DFT results

Q: What does r2SCAN+D4 give for HfNb9C2P7SBr in R3m?
A: The formation energy per atom is -1.11 eV atom⁻¹.

Q: What does r2SCAN give for YNi6Ge6 in P6/mmm?
A: The volume is 13.7 Å3/atom.

Task: estimate the r2SCAN result for Ca5Pt3(411) surface in I4/mcm.
Answer: workfunction 2.90 eV

Q: What does r2SCAN+rVV10 give for HfTi3C4 in Pm-3m?
A: The formation energy per atom is -0.99 eV atom⁻¹.